Simulation summary

Compound, Symmetry, Case, Method, Remark, Result
wurtzite zinc(II) oxide, P63mc, "Cu atom occupying a Zn lattice site, charge 0, spin 1/2, about Cs symmetry, nucleus: O with 3 Zn at 1.96 to 1.97 Å and 1 Cu at 2.01 Å, 2.01 Å from the atom with the most spin", r2SCAN on HSE06 geometries, its structure isn't quite that of the measured centre; in a test radical the isotropic part was over 25% off the all-electron value, "a_iso(¹⁷O) -7.11 MHz; axial component of the ¹⁷O hyperfine tensor, (A∥ − A_iso)/2 -6.13 MHz"
diamond cubic Si, Fd-3m, "Au on Si's site next to interstitial H, charge 0, Cs symmetry", PBEsol at r2SCAN's lattice, the ground state's spin is unsure, H-Si bond distance at the defect in the 64-site cell with one k-point 1.742 angstrom